We ran r2SCAN+rVV10 on Zr3AlN (010) [Cmcm]/4H SiC (10-10) (remark: this method failed a lab check: work of separation) and found that its W_sep is 4.05 J/m2.